| Crystal | Space group | System | Theory | Remark | Result | measured |
|---|---|---|---|---|---|---|
| rhombohedral TiNb$_{2}$Ru$_{4}$Al | R$\bar{3}$m, rhombohedral | +2% (0001) biaxial strain, out-of-plane dimension fixed | HSE | - | density of states within about 0.2 eV of the Fermi energy 0.233 states/eV per atom; energy difference ΔE with respect to the unstrained lattice 20.74 meV atom⁻¹; average in-plane stress (tensile positive) 10.82 GPa | - |
| trigonal dimolybdenum boride (Mo$_{2}$B) | P$\bar{3}$1m, trigonal | - | DFT-LDA | doubtful: it includes the strain energy of another functional's geometry | heat of formation -0.12 eV/atom | Mo2B (tetragonal, I4/mcm): formation enthalpy -106.8 kJ/mol |
| hexagonal CaBi$_{2}$ZrO$_{6}$ | P$\bar{6}$m2, hexagonal | - | HSE | - | heat of formation -2.03 eV/atom | - |
| monoclinic C$_{6}$H$_{4}$ClNO | P2$_{1}$, monoclinic | -1% (100) biaxial strain | rev-vdW-DF2 | doubtful | electron effective mass m* 3.47 m₀ | - |
| Ti5Mg2 | C2/m | - | WC | - | calculated band gap E$_{g}$ 0.00 eV | - |
| Nb | Im-3m | +1.6% biaxial strain in the (110) plane, other dimensions held | GGA-PBEsol | - | reflectivity at 589 nm 54.12 %; optical extinction coefficient at a wavelength of 589 nm 3.186; real part of the complex refractive index at 193 nm 0.717; optical extinction coefficient at a wavelength of 193 nm 2.582 | unstrained Nb (Im-3m): refractive index 2.83 (at 632.8 nm) |
| tetragonal Pt$_{5}$InAl$_{4}$ | P4/mmm, tetragonal | - | r²SCAN | - | heat of formation -0.90 eV/atom | - |
| CeMn3B2 | P6/mmm | - | PET-OMat-S (machine-learned potential) | - | elastic modulus C$_{44}$ 109.7 GPa; VRH Poisson's ratio 0.281; polycrystalline longitudinal sound velocity 5.779 km s⁻¹; polycrystalline transverse sound velocity 3.190 km s⁻¹; Θ$_{D}$ (elastic) 464.3 K | - |